Calculated properties

- ordered HfSi0.5Ge0.5O4 [#21]: PBEsol+U effective mass of electrons 0.60 mₑ
- Ba [#63]: DFT-PBEsol theoretical band gap 0.0 eV; vs observed: Ba (phase not stated): band gap = 0 eV (metallic, no gap)